Simulation summary

rhombohedral ordered Ge0.2Si0.8C (space group R3m), lattice parameters set to SnSi4C5 values by DFT-PBE -> calculated smallest direct gap 3.339 eV
Ca2VN3 (space group C2/c), +1.5% biaxial strain in the (001) plane by DFT-HSE06 -> calculated smallest direct gap 2.860 eV
orthorhombic ordered Ti0.5Hf0.5O2 (space group Cmmm) by GLLB-SC -> calculated smallest direct gap 4.371 eV
Ga3AlAs4 (space group P-4m2), -1% biaxial strain in the (001) plane by DFT-PBE -> calculated smallest direct gap 0.573 eV [expt.: Ga0.75Al0.25As (alloy, F-43m): band gap = 1.81 eV (film, 300 K, direct, reflectivity)]
Mg2PBr (space group R3m) by GW (G0W0 from PBE) -> calculated smallest direct gap 1.484 eV
InAl5As6 (space group Pmm2) by optB88-vdW -> calculated smallest direct gap 1.308 eV
Sn4S7Te (space group R3m), +2% biaxial strain in the (0001) plane, other dimensions held by DFT-HSE06 -> calculated smallest direct gap 1.059 eV
monoclinic SiGe2N4 (space group P21/m) by DFT (LDA) -> calculated smallest direct gap 2.975 eV